DFT results

compound & space group & system & theory & remark & result \\
\hline
alpha-quartz SiO2 & P3221 & F on O's site next to Zr on Si's site, charge +1 & r2SCAN meta-GGA & - & Bader effective charge of an individual O atom at a distance of 3.8 Å from the defect center -1.62 e; Bader effective charge of an individual O atom at a distance of 3.9 Å from the defect center -1.61 e; ⟨q_Bader⟩ over 2 O atoms at 4.2 Å from the defect centre -1.62 e; Bader effective charge of an individual Si atom at a distance of 4.5 Å from the defect center 3.22 e; Bader effective charge of an individual Si atom at a distance of 4.6 Å from the defect center 3.22 e; Bader effective charge of an individual Si atom at a distance of 4.7 Å from the defect center 3.23 e \\
hydroxylated monoclinic HfO2(-111), with 2.3 terminal OH and 2.3 bridging OH per nm² & - & surface O atom (bonded to H and Hf, and to Si of the adsorbate; 0.6 Å above the adsorbate-free surface's top heavy atom) beside reacted SiMe3Cl (split into C3H9Si (on O) and Cl (on Hf)), coverage 0.76 per nm² & r2SCAN on r2SCAN+rVV10 geometries & other products may be lower & Bader charge on O in the ground state -1.45 e; final-state Bader charge of O, including the core-hole charge -0.91 e \\